Simulation summary

According to HSE06, Ca2VO3 (Immm) (-0.8% uniaxial strain along [010]) has a net spin moment of 0.00 μ_B/atom.